First-principles data

| Formula | Space group | System | Functional | Remark | Cell spin magnetic moment [μ_B] | Largest atomic spin magnetic moment [μ_B] |
|---|---|---|---|---|---|---|
| trigonal InGa2Al3N6 | P3m1 | Zn dopant on an Al site (Zn_Al) (site 1 of 3), 1 in every 9 substituted | PW91 | doubtful | 0.177 | 0.043 |